Simulation summary

formula	case	functional	remark	result
Hf(MeCp)2Me(OMe) adsorbed on α-cristobalite SiO2(101) with 2.4 OSiMe3 and 2.4 OH per nm²	molecular adsorption, coverage 0.61 nm⁻²	r2SCAN+rVV10	one of several forms of this termination	deformation energy of the surface 0.06 eV; deformation energy of the adsorbate 0.07 eV; interaction energy of the deformed adsorbate and surface -0.87 eV; nonlocal dispersion term of the adsorption energy -0.69 eV
HNEt2 adsorbed on bare α-Al2O3(0001)	coverage 0.73 per nm², intact	r2SCAN+rVV10	-	deformation energy of the surface 0.38 eV; deformation energy of the adsorbate 0.15 eV; interaction energy of the deformed adsorbate and surface -2.82 eV; nonlocal dispersion term of the adsorption energy -0.39 eV
HfCl$_4$ on Si(100)(2×1) with a single NH$_2$ and a single H on each dimer, the NH$_2$ groups aligned on one side of the row	molecular adsorption, coverage 0.85 nm⁻²	r2SCAN+rVV10	-	deformation energy of the surface 0.45 eV; deformation energy of the adsorbate 0.79 eV; interaction energy of the deformed adsorbate and surface -3.07 eV; nonlocal dispersion term of the adsorption energy -0.44 eV; zero-point energy change on adsorption 0.02 eV; highest harmonic wavenumber of the adsorbate 349 cm-1
Zr(NMe2)4 adsorbed on fluorinated monoclinic HfO2(-111), with 18.3 F per nm²	molecular adsorption, coverage 0.76 nm⁻²	r2SCAN+rVV10	the surface is metastable, as it has a lower form; a bond of the surface opens	deformation energy of the surface 2.21 eV; deformation energy of the adsorbate 1.94 eV; interaction energy of the deformed adsorbate and surface -6.94 eV; nonlocal dispersion term of the adsorption energy -0.99 eV